{"formula": "SiN(C(CH3)(NCH3))(CH3)* on Ru(0001)", "xc": "RPBE//rev-vdW-DF2", "remark": "the same calculation in rev-vdW-DF2 missed its lab check", "formation energy (against CH4(g), NH3(g), SiH4(g) and H2(g)) [eV]": 4.43}
{"formula": "SiH2OCH(CH2N(CH3)2)(CH3) on NiSi(111) with mixed Ni–Si termination", "xc": "RPBE//rev-vdW-DF2", "remark": "the same calculation in rev-vdW-DF2 missed its lab check", "formation energy (against CH4(g), NH3(g), H2O(g), SiH4(g) and H2(g)) [eV]": 5.26}
{"formula": "F on O's site in amorphous In-Ga-Zn oxide (In:Ga:Zn = 2:3:1)", "case": "at an O site originally bonded to Ga at 1.88 Å, Ga at 2.02 Å, Zn at 2.12 Å, In at 2.22 Å, Fermi level at the conduction band minimum, against ½F2 and ½O2", "xc": "hybrid DFT (HSE06)", "remark": "a learned potential made the glass; not checked against measurements; one site in one model", "formation energy (charge +1) [eV]": -0.49, "formation energy (charge -1) [eV]": 1.18}
{"formula": "SiBr* on Mo(110)", "xc": "RPBE//rev-vdW-DF2", "remark": "the same calculation in rev-vdW-DF2 missed its lab check", "formation energy (against SiH4(g), HBr(g) and H2(g)) [eV]": -2.08}
{"formula": "interstitial oxygen in amorphous InGaZnO4", "case": "at a site where it rests at charge 0 as a peroxide ion, with O bonded to Ga at 1.84 Å, In at 2.18 Å, and O bonded to Zn at 1.98 Å, Zn at 2.02 Å, Fermi level at the conduction band minimum, against ½O2", "xc": "HISS", "remark": "a learned potential made the glass; not checked against measurements, and a related check on crystals missed; one site in one model", "formation energy (charge 0) [eV]": 0.89, "formation energy (charge -2) [eV]": -1.79}
{"formula": "Si on Hf's site near the interface of amorphous HfO2 on amorphous InGaZnO4", "case": "2.5 Å into the amorphous HfO2 from interface 2, at a site bonded to 6 O, Fermi level at the VBM of amorphous InGaZnO4, against Si and hcp Hf", "xc": "hybrid DFT (HSE06)", "remark": "one site in one model; includes a wider rearrangement of the stack; a hybrid's energy for a metal is a doubtful reference; not checked against measurements", "formation energy (charge +2) [eV]": -0.65, "formation energy (charge +1) [eV]": 1.36, "formation energy (charge 0) [eV]": 2.25}
{"formula": "interstitial O in amorphous In-Ga-Zn oxide (In:Ga:Zn = 1:3:2)", "case": "at a site where it rests at charge 0 as a peroxide ion, with O bonded to Ga at 1.87 Å, Zn at 2.13 Å, In at 2.46 Å, and O bonded to In at 2.18 Å, In at 2.26 Å, Fermi level at the conduction band minimum, against ½O2", "xc": "DD-PBE0", "remark": "a learned potential made the glass; not checked against measurements, and a related check on crystals missed; a single hole may be bound too weakly; one site in one model", "formation energy (charge -1) [eV]": -0.57}
{"formula": "SiBr adsorbed on Si-terminated tetragonal MoSi2(112) precovered with 12.1 O per nm²", "case": "1.24 nm² cell", "xc": "RPBE//rev-vdW-DF2", "remark": "the same calculation in rev-vdW-DF2 missed its lab check on clean surfaces; the surface itself rearranges; the layer has a lower arrangement that the search missed; may include a further rebuilding of the surface", "formation energy (against SiH4(g), HBr(g) and H2(g)) [eV]": 0.48, "change in adsorption energy from the clean surface (positive if weaker) [eV]": 1.16}
{"formula": "atomic Co adsorbed on Co/Si-terminated CoSi(100) precovered with 12.8 Si per nm²", "case": "1.56 nm² cell", "xc": "optB88-vdW//rev-vdW-DF2", "remark": "the same calculation in rev-vdW-DF2 missed its lab check on clean surfaces; the surface itself rearranges; the layer rearranges into a higher form than its reference, and a lower one may exist", "formation energy (against Co(s)) [eV]": -0.16}
{"formula": "N on O's site in amorphous In-Ga oxide (In:Ga = 2:1)", "case": "at an O site originally bonded to Ga at 1.85 Å, In at 2.17 Å, In at 2.18 Å, Ga at 2.23 Å, Fermi level at the conduction band minimum, against ½N2 and ½O2", "xc": "DFT (r2SCAN)", "remark": "a learned potential made the glass; not checked against measurements, and a related check on crystals missed; one site in one model", "formation energy (charge +1) [eV]": 5.12, "formation energy (charge -1) [eV]": 4.16}
{"formula": "CHCHCCHCO* on Cu(111)", "xc": "RPBE//rev-vdW-DF2", "remark": "the same calculation in rev-vdW-DF2 missed its lab check", "formation energy (against CH4(g), H2O(g) and H2(g)) [eV]": 9.91}
{"formula": "(CH3)3CN(ads) on nitrogen-terminated ε-TaN(10-11)", "xc": "r2SCAN+rVV10//rev-vdW-DF2", "remark": "the same calculation in rev-vdW-DF2 missed its lab check", "formation energy (against CH4(g), NH3(g) and H2(g)) [eV]": 0.74}
{"formula": "Ti(N(CH3)2)Cl2 adsorbed on the Al-terminated Al3Ti(110) surface", "xc": "optB88-vdW//rev-vdW-DF2", "remark": "the same calculation in rev-vdW-DF2 missed its lab check", "formation energy (against Ti(s), CH4(g), NH3(g), HCl(g) and H2(g)) [eV]": -3.28}
{"formula": "MoI adsorbed on Si-terminated Mo5Si3(110)", "xc": "r2SCAN+rVV10//rev-vdW-DF2", "remark": "the same calculation in rev-vdW-DF2 missed its lab check", "formation energy (against Mo(s), HI(g) and H2(g)) [eV]": -1.13}
{"formula": "cyclo[CCHCHCHCH] adsorbed on Al/Sc-terminated Al3Sc(111) precovered with 13.8 Al per nm²", "case": "1.16 nm² cell", "xc": "rev-vdW-DF2", "remark": "this method missed its lab check on clean surfaces", "formation energy (against CH4(g) and H2(g)) [eV]": 5.52, "change in adsorption energy from the clean surface (positive if weaker) [eV]": 0.63}
{"formula": "interstitial C near the interfaces of SiO2 on 4H-SiC(0001) and (000-1)", "case": "6.8 Å into the 4H-SiC from interface 1, the Si face, (0001), of 4H-SiC against SiO2, bonded to 1 C + 2 Si at charge +2, bonded to 1 C + 3 Si at charge -2, Fermi level at the VBM of 4H-SiC, against graphite", "xc": "DFT (r2SCAN)", "remark": "one site in one model; a lower state of another sort isn't counted; not checked against measurements", "formation energy (charge +2) [eV]": 4.51}